First-principles data

When TiBiAl₂O₆ in R3 is calculated with DFT-PBE, the formation energy is -2.36 eV/atom.
We ran DFT-PBE on WMoS₃Se in Cm (-0.75% (100) biaxial strain) (remark: doubtful) and found that its effective mass of electrons is 0.58 m_0.
When Sn2GeSiO8 in Pmmm is calculated with MACE-MPA-0 (machine-learned potential), the compression modulus is 200 GPa.
When MgFeO2 in Pmmm is calculated with DFT-PBE, the atomic volume is 9.9 Å³/atom.
We ran PBE+D3(BJ) on Hg₂AsI in P3m1 and found that its density of states within about 0.2 eV of the Fermi energy is 0.314 states/eV per atom and its average Fermi velocity is 6.434 10⁵ m/s.
We ran DFT-PBE on B₂NP in R3m and found that its lattice parameter along the a axis is 2.914 Å, its lattice parameter c is 14.47 Å, its ρ_calc is 3.118 g/cm^3 and its mean nearest-neighbour distance is 1.694 Å.
We ran DFT-r2SCAN on Ti₂S₃Se in P3m1 (remark: doubtful: it includes the strain energy of another functional's geometry) and found that its formation energy is -1.27 eV/atom.
When CsRbZrCl₆ in F4̄3m is calculated with DFT (LDA) (remark: doubtful), the effective mass of electrons is 1.38 m_0.